crystal & symmetry & functional & elastic shear modulus [GPa] & Young modulus [GPa] \\
\hline
TiNi5Li2O8 & Immm & r2SCAN & 91 & 232 \\
FeNi2S2 & C2 & r2SCAN & 46 & 122 \\